Calculated properties

monoclinic Mg2FeSbO6 [P21/m, #11] was studied in r2SCAN+U, where its stiffness coefficient c44 equals 80.8 GPa, its stiffness coefficient c55 equals 80.5 GPa, its stiffness coefficient c66 equals 85.8 GPa, its stiffness coefficient c15 equals 5.0 GPa, its stiffness coefficient c25 equals -2.1 GPa and its stiffness coefficient c35 equals 2.7 GPa.

trigonal CsNiSbCl6 [P312, #149] was studied in r2SCAN+U+rVV10 shifted to the HSE06 gap, where its index of refraction at 589 nm for light polarized perpendicular to the c-axis equals 1.91 and its refractive index n_c at 589 nm equals 1.86.

orthorhombic LiBaAcO3 [Cmcm, #63] was studied in r²SCAN, where its m_e* equals 0.62 m_e.

Sr2Pd3In2 [C2/m] was studied in r²SCAN, where its average volume per atom equals 23.9 Å^3/atom.

Within r²SCAN, monoclinic KLuFeS3 [Cm, #8] is found to have an effective hole mass along a direction tilted 22° from the normal to the a–b plane of 6.9 m_e, a b-axis hole mass m_h,b of 14 m_e and a hole effective mass along [10−1] of 42 m_e.

Within r2SCAN+U+rVV10, monoclinic V(C4O4)F·2H2O [P21/c, #14] is found to have a stiffness coefficient c44 of 16.4 GPa, a stiffness coefficient c55 of 25.8 GPa, a stiffness coefficient c66 of 19.6 GPa, a stiffness coefficient c15 of 6.0 GPa, a stiffness coefficient c25 of 4.7 GPa and a stiffness coefficient c35 of 53.1 GPa.

CuAl2Se3S [P1] was studied in r²SCAN, where its average Bader volume per Cu atom equals 14.5 Å³, its average Bader volume per Al atom equals 6.0 Å³, its average Bader volume per Se atom equals 34.3 Å³ and its average Bader volume per S atom equals 31.2 Å³.

Within r²SCAN, tetragonal ordered Hf0.5Ti1.5Pd [P4mm, #99] is found to have a stiffness coefficient c11 of 238 GPa, a stiffness coefficient c12 of 89.7 GPa, a stiffness coefficient c13 of 132 GPa, a stiffness coefficient c33 of 168 GPa, a stiffness coefficient c44 of 82.2 GPa and a stiffness coefficient c66 of 64.0 GPa.

Within r²SCAN, orthorhombic Pd5In3 [Cmmm, #65] is found to have a modulus of rigidity (G) of 37.3 GPa, an E-modulus of 103 GPa, a Poisson's ratio σ of 0.38, a volumetric mass density of 10.9 g cm⁻³, a hydrostatic bulk modulus of 142 GPa and an A^U of 1.2.

trigonal RbAgThCl6 [P-31c, #163] was studied in r2SCAN+rVV10, where its energy separation ΔE to the next valence band equals 0.00 eV.

Within r²SCAN, trigonal AgCdGaF6 [P-31c, #163] is found to have an EFG tensor eigenvalue V_zz for Ag of 1.64 ×10²¹ V/m², an EFG asymmetry parameter η at the Ag site of 0.00, an EFG tensor eigenvalue V_zz for Cd of 7.16 ×10²¹ V/m², an EFG asymmetry parameter η at the Cd site of 0.00, an EFG tensor eigenvalue V_zz for Ga of 1.19 ×10²¹ V/m² and an EFG asymmetry parameter η at the Ga site of 0.00.

MnRuZn2 [I4/mmm] was studied in r²SCAN, where its imaginary part of the interband dielectric function at 3 eV equals 15 and its imaginary part of the interband dielectric function at 5 eV equals 6.5.

monoclinic Sr6Pd3Pt [P21/m, #11] was studied in r²SCAN, where its average volume per atom equals 32.9 Å^3/atom.

Within r²SCAN, tetragonal Zr2Cu2Sn [P4/mbm, #127] is found to have an optical absorption per unit volume of a small spherical particle in water between 400 and 700 nm of 15 μm²/μm³ and an optical absorption per unit volume of a small spherical particle in water between 700 and 1350 nm of 5.0 μm²/μm³.

monoclinic MgCrSiO5 [C2/c, #15] was studied in r2SCAN+U shifted to the HSE06 gap, where its long-wavelength refractive index equals 2.21, its high-frequency dielectric constant equals 4.90, its 589 nm refractive index equals 2.96, its double refraction at long wavelengths equals 0.622, its birefringence (λ = 589 nm) equals 2.001 and its E_onset (direct absorption, α = 1/μm) equals 1.80 eV.

Within r²SCAN, Nb12Bi3Sb [Pmmm] is found to have a ΔH_f of -0.12 eV per atom.

Within r2SCAN+rVV10, tetragonal Cu2AsTe4 [P-42m, #111] is found to have a compression modulus of 43 GPa.

Within r²SCAN, Tm4Ni2InGe4 [C2/m] is found to have a ρλ product along the least favorable axis of 44.2 ×10⁻¹⁶ Ω m².

Within r2SCAN+rVV10, orthorhombic Gd8CrTe13Cl [Cmc21, #36] is found to have a DOS at E_F with SOC of 0.05 per eV per atom.

Within r²SCAN, cubic Nb6PdPt [Pm-3, #200] is found to have a stiffness coefficient c11 of 383 GPa, a stiffness coefficient c12 of 118 GPa and a stiffness coefficient c44 of 61.9 GPa.

Within r²SCAN, orthorhombic Ni5AlSi2 [Pbam, #55] is found to have a bare intraband plasma frequency ħω_p of 3.99 eV, an unscreened plasma energy (minimum over polarisation directions) of 3.59 eV, an energy of the lowest plasmon mode of 19.87 eV, a plasmonic quality factor −ε_1/ε_2 at 633 nm of 0.28, a solar absorptivity of the opaque material of 40 % and a fraction of daylight transmitted by a 10-nm-thick film of 30 %.

orthorhombic KHg(OCN)3 [Pnma, #62] was studied in r²SCAN, where its conduction-band effective mass along b equals 3.1 m_e, its conduction-band effective mass along c equals 6.2 m_e and its conduction-band effective mass along a equals 15 m_e.

Within r2SCAN+U shifted to the HSE06 gap, tetragonal Ba5Fe3F19 [I4/m, #87] is found to have an E_onset (direct absorption, α = 1/μm) of 5.64 eV, a calculated absorption onset relative to the band gap of 0.92 eV, an E_onset (direct absorption, α = 10/μm) of 6.62 eV, a direct optical absorption coefficient α at λ = 589 nm of 0.00 per μm and an ideal solar cell efficiency for a 0.5 μm thick absorber with direct absorption only of 0.0 %.

monoclinic K2LiPaTe4 [P2/m, #10] was studied in r2SCAN+rVV10, where its distance to the convex hull equals 31 meV/atom, its energy of cohesion equals 3.70 eV per atom, its volumetric mass density equals 5.01 g cm⁻³ and its formation energy per atom including spin-orbit coupling equals -1.169 eV per atom.

monoclinic NbOIBrCl [C2, #5] was studied in r2SCAN+rVV10, where its avg. Bader charge (Nb) equals 2.41 e, its avg. Bader charge (O) equals -1.08 e, its avg. Bader charge (I) equals -0.29 e, its avg. Bader charge (Br) equals -0.43 e and its avg. Bader charge (Cl) equals -0.61 e.

Within r2SCAN+rVV10, hexagonal Pt2SbTe2 [P63/mmc, #194] is found to have a bare intraband plasma frequency ħω_p of 3.73 eV, an unscreened plasma energy (minimum over polarisation directions) of 3.50 eV, an energy of the lowest plasmon mode of 18.84 eV, a plasmonic quality factor −ε_1/ε_2 at 633 nm of 0.03, a solar absorptivity of the opaque material of 39 % and a fraction of daylight transmitted by a 10-nm-thick film of 22 %.

monoclinic C4H4N2S2 [P21/c, #14] was studied in r2SCAN+rVV10 shifted to the HSE06 gap, where its long-wavelength refractive index equals 2.01, its high-frequency dielectric constant equals 4.05, its 589 nm refractive index equals 2.13, its double refraction at long wavelengths equals 0.640, its birefringence (λ = 589 nm) equals 0.788 and its V_d equals 10.

Rb2CePmSe4 [P2/m] was studied in r2SCAN+rVV10, where its ΔH_f equals -2.02 eV per atom.

monoclinic ScPd8Bi2 [C2/m, #12] was studied in r²SCAN, where its real part of the dielectric function at 633 nm equals -3.5 and its Im(ε) at 633 nm equals 24.

Within r²SCAN, rhombohedral V3FeRu4 [R-3m, #166] is found to have a μ_0M_s of 0.32 T and a degree of spin polarisation at the Fermi energy of -86 %.

tetragonal CaLa2BiN [P4/mmm, #123] was studied in r2SCAN+rVV10, where its number of electrons in occupied 6p states per Bi atom equals 3.8, its mean energy of the filled bismuth 6p states measured from the Fermi level equals -3.12 eV, its number of electrons in occupied 2p states per N atom equals 4.1 and its mean energy of the filled nitrogen 2p states measured from the Fermi level equals -3.41 eV.

Within r²SCAN, orthorhombic Hf3CrB7 [Cmcm, #63] is found to have an EFG tensor eigenvalue V_zz for Cr of 1.35 ×10²¹ V/m², an EFG asymmetry parameter η at the Cr site of 0.68, an absolute value of the nuclear quadrupole coupling constant of chromium of 4.91 MHz and a highest pure quadrupole resonance frequency of chromium of 2.63 MHz.